Computed values

cadmium mercury selenide (CdHgSe$_2$) [P3m1, No. 156]
functional: HSE06+D3(BJ)
calculated E$_{gap}$: 0.58 eV

cubic SrF$_2$ [Fm$\bar{3}$m, No. 225], -2.4% biaxial strain in the (001) plane
functional: HSE06@PBE
calculated E$_{gap}$: 9.15 eV